| crystal | symmetry | functional | calculated E_gap [eV] |
|---|---|---|---|
| AuInSb | P3m1 | HSE06 | 0.00 |
| Li₆Br₂ICl₃ | P1 | GW (G0W0 from PBEsol) | 6.94 |